crystal  space group  lab value  functional  result
orthorhombic CdTeO3  Aem2  CdTeO3 (cubic): density = 5.99 g/cm³  r2SCAN+rVV10  volumetric mass density 6.78 g/cm3; cohesive energy (E_coh) 3.69 eV atom⁻¹
monoclinic Ca(ClO4)2  C2/m  Ca(ClO4)2 (Pbca): density = 2.65 g/cm³ (298 K)  r²SCAN  volumetric mass density 2.39 g/cm3; ΔE vs. competing phases 103 meV per atom; cohesive energy (E_coh) 3.16 eV atom⁻¹